First-principles data

Ni0.492Rh0.508 (space group Fm-3m), random alloy
functional: r²SCAN
average sphere-integrated spin moment magnitude per Rh atom: 0.64 Bohr magnetons
average sphere-integrated spin moment magnitude per Ni atom: 0.95 Bohr magnetons

(Mn₀.₇₅Cr₀.₂₅)₂B (space group I4/mcm), random substitutional alloy
functional: r²SCAN
average sphere-integrated spin moment magnitude per Cr atom: 1.19 Bohr magnetons
average sphere-integrated spin moment magnitude per Mn atom: 2.07 Bohr magnetons

BaMo₀.₅Zr₀.₅O₃ (space group P4/mmm), random substitutional alloy
functional: r²SCAN+U
average sphere-integrated spin moment magnitude per Mo atom: 1.06 Bohr magnetons

(Nb₀.₇₅Fe₀.₂₅)₂O₅ (space group C2/c), random substitutional alloy
functional: r²SCAN
average sphere-integrated spin moment magnitude per Fe atom: 1.96 Bohr magnetons
average sphere-integrated spin moment magnitude per O atom: 0.06 Bohr magnetons

Ca(V₀.₃₇₅Sc₀.₆₂₅)₂O₄ (space group P2₁/c), random substitutional alloy
functional: r²SCAN+U
average sphere-integrated spin moment magnitude per V atom: 1.50 Bohr magnetons

Cu₂Zn₀.₅Fe₀.₅SnS₄ (space group I-42m), random substitutional alloy
functional: r²SCAN
average sphere-integrated spin moment magnitude per Fe atom: 3.22 Bohr magnetons

Fe₀.₂₅Pb₀.₇₅Pt₃ (space group Pm-3m), random substitutional alloy
functional: r²SCAN
average sphere-integrated spin moment magnitude per Fe atom: 3.72 Bohr magnetons
average sphere-integrated spin moment magnitude per Pt atom: 0.09 Bohr magnetons

Mg₀.₉₃₈Cr₀.₀₆₂S (space group Fm-3m), random substitutional alloy
functional: r²SCAN
average sphere-integrated spin moment magnitude per Cr atom: 3.46 Bohr magnetons

CaMo₀.₂₅Fe₀.₇₅O₃ (space group Pnma), random substitutional alloy
functional: r²SCAN+U
average sphere-integrated spin moment magnitude per Fe atom: 3.65 Bohr magnetons
average sphere-integrated spin moment magnitude per O atom: 0.05 Bohr magnetons

Cu₃V₁.₅P₀.₅O₈ (space group P-1), random substitutional alloy
functional: r²SCAN
average sphere-integrated spin moment magnitude per Cu atom: 0.66 Bohr magnetons
average sphere-integrated spin moment magnitude per O atom: 0.05 Bohr magnetons

In₀.₆₂₅V₀.₃₇₅N (space group P6₃mc), random substitutional alloy
functional: r²SCAN
remark: The cell didn't keep the structure that is given, since its atoms moved up to 0.9 Å from their sites, so its values are those of a distorted form
average sphere-integrated spin moment magnitude per V atom: 1.02 Bohr magnetons

Sr(O₀.₇₅N₀.₂₅)₂ (space group I4/mmm), random substitutional alloy
functional: r²SCAN
average sphere-integrated spin moment magnitude per N atom: 0.27 Bohr magnetons

Fe₀.₅Co₀.₅Si (space group P2₁3), random substitutional alloy
functional: r²SCAN
average sphere-integrated spin moment magnitude per Co atom: 0.45 Bohr magnetons
average sphere-integrated spin moment magnitude per Fe atom: 0.76 Bohr magnetons

Ba₂Mn₀.₂₅Zn₀.₇₅ReO₆ (space group Fm-3m), random substitutional alloy
functional: r²SCAN+U
average sphere-integrated spin moment magnitude per Mn atom: 4.14 Bohr magnetons
average sphere-integrated spin moment magnitude per Re atom: 0.41 Bohr magnetons

Sr₀.₉₆₉Ni₀.₀₃₁O (space group Fm-3m), random substitutional alloy
functional: r²SCAN
average sphere-integrated spin moment magnitude per Ni atom: 1.52 Bohr magnetons

(Ta₀.₂₅Fe₀.₇₅)₂B (space group I4/mcm), random substitutional alloy
functional: r²SCAN
average sphere-integrated spin moment magnitude per Fe atom: 2.38 Bohr magnetons
average sphere-integrated spin moment magnitude per Ta atom: 0.10 Bohr magnetons
average sphere-integrated spin moment magnitude per B atom: 0.08 Bohr magnetons